Calculated properties

RPBE//r²SCAN+rVV10 run on Si(111) with a monolayer of H (one on each outermost Si atom), etch step (*Si)3Si• + CF4(g) → (*Si)3SiF + CF3(g) (the dangling bond taking F from CF4), 1.15 nm² cell (remark: r2SCAN+rVV10 missed its lab check on barriers; semilocal DFT tends to lower or remove radicals' barriers) finished: activation barrier (from the adsorbed state) = 1.09 eV, transition-state energy (relative to the separated reactants) = 1.17 eV, reverse barrier (from the adsorbed products) = 1.35 eV, overall barrier (largest rise from any state to a later one, desorption included) = 1.17 eV
HSE06-D3(BJ)//r²SCAN+rVV10 with a CCSD(T) cluster correction run on α-quartz SiO2(0001) with a silanol number of 9.7 OH/nm² (all geminal), etch step (*O)SiF3 + H2S(g) → *OH + SiF3(SH)(g) (H2S breaking the last Si-O back bond; once the site has reacted with 1 HF), 1.44 nm² cell (remark: r2SCAN+rVV10 missed its lab check on barriers) finished: activation barrier (from the adsorbed state) = 2.25 eV, transition-state energy (relative to the separated reactants) = 1.81 eV, reverse barrier (from the adsorbed products) = 1.45 eV
rev-vdW-DF2//r²SCAN+rVV10 run on hydroxylated α-Al2O3 substrate, (0001) face, bridging OH site density 15.3 nm⁻², reaction O-H* + HfCl4 → O-HfCl3* + HCl (first ligand exchange), 1.37 nm² cell (remark: r2SCAN+rVV10 missed its lab check on barriers) finished: activation barrier (from the adsorbed state) = 1.01 eV, transition-state energy (relative to the separated reactants) = -1.34 eV
rev-vdW-DF2//r²SCAN+rVV10 run on hydrogen-passivated Si0.5Ge0.5(100)-(2×1) surface with a single H on every dimer atom, reaction Ge-H* + SiHCl3 → Ge-SiHCl2* + HCl, 1.22 nm² cell (remark: r2SCAN+rVV10 missed its lab check on barriers; one random arrangement of the alloy; other bonds change too) finished: activation barrier (from the adsorbed state) = 1.60 eV, transition-state energy (relative to the separated reactants) = 1.30 eV
optB88-vdW//r²SCAN+rVV10 run on amorphous Si3N4 surface with 4.3 NH2 nm⁻² and 4.3 NH nm⁻², reaction C3H8Cl2NSi* + H* → C3H9Cl2NSi at a full inhibitor layer of trichloro(propyl)silane (bound by Si(nPr)Cl3 + H* → SiC3H7Cl2* + HCl; 2.6 per nm²), 1.16 nm² cell (remark: r2SCAN+rVV10 missed its lab check on layers' densities and losses; its edge-sharing tetrahedra may be unusually reactive; one patch of a glass that a learned potential made; the slab has a lower form) finished: activation barrier = 2.65 eV
r²SCAN+rVV10 run on fluorinated m-HfO2(-111) with 18.3 F/nm², ligand transfer F* + AlCl(CH3)2 → CH3* + AlFCl(CH3), which hands CH3 to a top Hf atom (originally bonded to 5 F and 3 O), 1.31 nm² cell (remark: this method missed its lab check on barriers; a higher saddle may lie on the way; other bonds change too; the barrier may be largely the molecule's release from another site; the starting site has a lower form; the surface is metastable, as it has a lower form) finished: activation barrier (from the adsorbed state) = 1.07 eV, transition-state energy (relative to the separated reactants) = -0.40 eV, reverse barrier (from the adsorbed products) = 0.72 eV, overall barrier (largest rise from any state to a later one, desorption included) = 1.87 eV